Within r2SCAN meta-GGA, an O atom (bonded to 3 In and 1 Zn; 3.52 Å from the defect) at interstitial H (charge -1; as a hydroxyl; nearest metals In at 2.3 Å, Ga at 2.5 Å, In at 2.5 Å, Ga at 2.8 Å and Zn at 3.0 Å) in amorphous InGaZnO4 quenched at 3 K/ps (remark: not checked against measurements; a learned potential made the glass; metals trap two of the electrons, and in HSE06 such forms are almost never as stable as charge +1; without the cell's charged background, about 0.2 eV higher per unit of positive charge; with the core hole its sign may differ) is found to have an initial-state chemical shift of the O 1s binding energy from its mean in the defect-free film of -0.02 eV and a defect-induced initial-state shift in the O 1s binding energy of the same atom of 0.28 eV.